Cu2GeS2Se (space group Imm2) by r2SCAN+rVV10 -> computed bandgap energy 0.00 eV
Ti2GeN (space group R-3m, No. 166) by PET-OMat-S (machine-learned potential) -> polycrystalline shear modulus in the Voigt-Reuss-Hill approximation 40.29 GPa, aggregate Young's modulus Y (VRH) 110.8 GPa, c11 208.3 GPa, c12 99.07 GPa, c13 121.6 GPa, c33 242.6 GPa
KFeFCl2 (space group P4/mmm, No. 123) by hybrid DFT (HSE06) (remark: doubtful) -> computed maximum gap around the Fermi energy 4.125 eV
Cs4In2SeCl9 (space group I4/mmm), middle pair by hybrid DFT (HSE06) (remark: doubtful: the run may have ended in a false, metastable or unconverged electronic or spin state) -> computed maximum gap around the Fermi energy 2.500 eV, computed highest occupied to lowest unoccupied eigenvalue gap 0.244 eV
InGaAsSb (space group P4mm, No. 99) by DFT (PBEsol) -> density of states within about 0.2 eV of the Fermi energy 0.362 states/eV per atom, average electron speed at the Fermi level 8.315 10⁵ m/s
Zr2MnCu (space group P4/mmm, No. 123) by hybrid DFT (HSE06) -> computed bandgap energy 0.00 eV
Ti7Rh (space group Immm, No. 71), (100) surface plane, 6.1 Å slab by HISS -> density of states within about 0.2 eV of the Fermi energy 0.710 states/eV per atom
CoIn6 (space group P4/mmm, No. 123), neutral V_Co defect, 28-atom simulation cell by BEEF-vdW -> density of states within about 0.4 eV of the Fermi energy 0.579 states/eV per atom
Ta2Mo3 (space group R-3m, No. 166), (0001) surface plane, 9.3 Å slab by DFT (PBEsol) -> E_surf 3.74 J m⁻²
HfTi2Fe3Rh3Ga3 (space group Imm2, No. 44) by MACE-MPA-0 (machine-learned potential) -> V/N 13.8 Å³ per atom
FrAlPo2 (space group C2/c, No. 15), (100) surface plane, 11.2 Å slab by DFT (r2SCAN) -> E_surf 0.17 J m⁻²
Pd3Se4 (space group C2/m, No. 12) by hybrid DFT (HSE06) -> density of states within about 0.2 eV of the Fermi energy 0.348 states/eV per atom
Ti2Pd2InSb (space group Fdd2, No. 43), Sn_In defect, site fraction 1/4 by optB88-vdW (remark: doubtful: it includes the strain energy of another functional's geometry) -> energy of substitution -0.20 eV
Nb2Pt3S8Se2 (space group P-3m1, No. 164), As_Se defect, site fraction 1/6 by OFR2 -> density of states within about 0.4 eV of the Fermi energy 0.354 states/eV per atom
Mg3Cd3Se2Te4 (space group P3m1), Na substituting for Mg (site 2 of 3), 1 in 9 by DFT (LDA) (remark: doubtful: it includes the strain energy of another functional's geometry) -> energy of substitution 1.48 eV
BaNiSn (space group P213) by optB86b-vdW -> computed bandgap energy 0.00 eV
Ir2Si (space group Pnma, No. 62), (001) surface plane, 15.3 Å slab by hybrid DFT (HSE06) (remark: doubtful: it includes the strain energy of another functional's geometry) -> E_surf 2.33 J m⁻²
Cs3K2AuAs2 (space group R-3m, No. 166), (11-20) surface plane, 14.9 Å slab by hybrid DFT (HSE06) -> VBM depth below vacuum 2.39 eV
Ni5SbGe2S8 (space group I-4m2, No. 119), dopants on mutually distant sites by hybrid DFT (HSE06) (remark: doubtful: it includes the strain energy of another functional's geometry) -> pair interaction energy (negative = attractive) -0.175 eV
Mg3RhAg2, (101) film, about 9 Å thick (on the ordered crystal's own axes) by hybrid DFT (HSE06) -> vacuum work function 3.80 eV
rhombohedral trinickel diselenide (space group R32, No. 155), (10-10) surface plane, 5.1 Å slab by DFT (LDA) (remark: doubtful: it includes the strain energy of another functional's geometry) -> E_surf 1.18 J m⁻²
ZrWMo2S8 (space group P3m1, No. 156), Bi_Mo defect (site 2 of 2), site fraction 1/8 by DFT (r2SCAN) (remark: doubtful: it includes the strain energy of another functional's geometry) -> energy of substitution 5.53 eV
RbLi2BiCl6 (space group R-3, No. 148) by DFT (r2SCAN) -> heat of formation -1.76 eV atom⁻¹
Cd2HgSeTe2 (space group P3m1, No. 156) by PET-OMat-S (machine-learned potential) -> polycrystalline shear modulus in the Voigt-Reuss-Hill approximation 13.78 GPa, aggregate Young's modulus Y (VRH) 36.72 GPa, c11 58.87 GPa, c12 26.83 GPa, c13 23.38 GPa, c33 62.84 GPa